Computed values

LaSc2Si4 (Immm), -1% isotropic strain within the (001) plane by vdW-DF-C09 -> DOS within ~0.2 eV of E_F 0.437 states/eV per atom
Hf2Co (I4/mcm) by SevenNet-0 (machine-learned potential) -> G_VRH 10.36 GPa, isotropic Young's modulus in the Voigt–Reuss–Hill (VRH) scheme 30.18 GPa, c11 147.1 GPa, c12 123.8 GPa, c13 104.1 GPa, c33 118.3 GPa
Co2Pt5Ni3 (C2/m), +1.6% isotropic strain within the (001) plane by PBEsol+SOC -> magnetization M 0.75 μB/atom
stannite-type copper zinc silicon sulfide, (110)-plane biaxial strain: +1.6%, cell clamped out of plane by r2SCAN meta-GGA -> average distance from each atom to its closest neighbor 2.226 angstrom, shortest Zn–X distance (X in the first shell) 2.370 angstrom, longest Zn–neighbour distance in the first coordination sphere 2.389 angstrom
TaMoIr2Co4 (Amm2) by mBEEF -> cell volume per atom 12.6 Å^3/atom
Zr6ZnBi2 (P-62m) by DFT (PBEsol) -> bulk modulus 111 GPa
CrSiS3 (R-3) by mBJ (remark: not the ground state) -> largest local magnetic moment (spin contribution) 2.798 Bohr magnetons
Fe14AlGe (Cmmm) by HSE06 hybrid DFT (remark: doubtful) -> cell volume per atom 12.6 Å^3/atom